Formula; Symmetry; Functional; Remark; Direction-averaged optical dielectric constant; n_avg (long-wavelength limit, mean over directions)
Ti2N2O; Cmc2_1; PBEsol; -; 6.009; 2.451
Ca3Y3P3TeS2; Cm; PBEsol; doubtful; 9.946; 3.154